## rhombohedral In₇Tl₆KS₁₄ (R-3), temperature: 300
Boltzmann equation in PET-MAD, on a structure that the potential relaxed and DFT didn't results
relative weight of the four-phonon channel in the scattering of phonons that carry heat, from MLIP-based Boltzmann transport at 300 K: 13.7 %
MFP below which phonons contribute 50% of κ_lat at 300 K (ML potential, BTE): 2.4 nm
a-axis lattice thermal conductivity at 300 K (BTE, machine-learned potential): 0.98 W/m·K
MLIP-BTE κl ∥ b at 300 K: 0.98 W/m·K
lattice thermal conductivity along the c axis at 300 K (BTE, MLIP): 0.72 W/m·K

## orthorhombic TiGe₇O₁₆ (Cmmm), temperature: 300
Boltzmann equation in PET-MAD, on a structure that the potential relaxed and DFT didn't results
relative weight of the four-phonon channel in the scattering of phonons that carry heat, from MLIP-based Boltzmann transport at 300 K: 3.0 %
MFP below which phonons contribute 50% of κ_lat at 300 K (ML potential, BTE): 58.0 nm
a-axis lattice thermal conductivity at 300 K (BTE, machine-learned potential): 24.56 W/m·K
MLIP-BTE κl ∥ b at 300 K: 25.41 W/m·K
lattice thermal conductivity along the c axis at 300 K (BTE, MLIP): 31.88 W/m·K

## SnGeTe2 (R3m), temperature: 300
Boltzmann equation in PET-MAD, on a structure that the potential relaxed and DFT didn't results
relative weight of the four-phonon channel in the scattering of phonons that carry heat, from MLIP-based Boltzmann transport at 300 K: 14.5 %
MFP below which phonons contribute 50% of κ_lat at 300 K (ML potential, BTE): 15.1 nm
a-axis lattice thermal conductivity at 300 K (BTE, machine-learned potential): 1.65 W/m·K
MLIP-BTE κl ∥ b at 300 K: 1.65 W/m·K
lattice thermal conductivity along the c axis at 300 K (BTE, MLIP): 1.03 W/m·K

## cubic Al₆Tl₄K₄Si₆O₂₄ClF (P23), temperature: 300
Boltzmann equation in PET-MAD, on a structure that the potential relaxed and DFT didn't results
relative weight of the four-phonon channel in the scattering of phonons that carry heat, from MLIP-based Boltzmann transport at 300 K: 11.4 %
MFP below which phonons contribute 50% of κ_lat at 300 K (ML potential, BTE): 1.5 nm
a-axis lattice thermal conductivity at 300 K (BTE, machine-learned potential): 1.06 W/m·K
MLIP-BTE κl ∥ b at 300 K: 1.06 W/m·K
lattice thermal conductivity along the c axis at 300 K (BTE, MLIP): 1.06 W/m·K